Calculated properties

[DFT-r2SCAN] Zr2VN2 (C2/m, #12), (110) surface plane, 8.2 Å film: mean distance to the nearest neighbour = 2.030 Å, distance between the film's outermost nuclei = 7.685 Å, shortest distance between two atoms = 1.876 Å
[DFT-HSE06] Sn3Ge3Se5Te (Cm, #8), antimony atom occupying a germanium lattice site (next to 5 Se and 1 Te), 16.7% Sb: calculated widest gap near the Fermi level = 0.220 eV, calculated gap between filled and empty levels = 0.000 eV
[DFT-PBEsol] In3Ga2AsNSb3 (P1): volume = 26.1 Å³ per atom
[DFT-PBEsol] Zr3Pt4Si4 (Immm, #71): density of states within about 0.4 eV of the Fermi level = 0.344 states/eV per atom